Calculated properties

compound & symmetry & case & method & remark & DOS at E_F [states/(eV atom)] \\
\hline
AlNi & #221 & random distribution of Mg on the Al sublattice, 6.1 defects per 100 lattice sites, i.e. 12% of the Al sublattice & r2SCAN on PBEsol geometries & - & 0.44 \\
Rh & #225 & free-standing wire, 1.67 nm across and running along [110],, 43 atoms per unit cell & RPBE on rescaled r2SCAN geometries & functionals differ widely on its moments & 1.80 \\